Simulation summary

amorphous InGaZnO4 (cooled at 270 K/ps), In atom (bonded to 6 O at 2.09 to 2.45 Å), defect-free, quenched sample 4 / LAK on r2SCAN geometries (remark: such values missed their lab check, which had only other elements; a learned potential made the glass) / indium-115 quadrupolar coupling C_Q: 178 MHz
alpha-quartz silicon(IV) oxide, Zn_Si, μ_tot(q = -1) = 1 μB, μ_tot(q = -2) = 0 μB / HISS (remark: such values missed their lab check) / PL band width W(0 K) for electron capture by the -1 state: 0.68 eV